Ca3AsClBr2 (No. 123) | DFT-r2SCAN | incompressibility: 39 GPa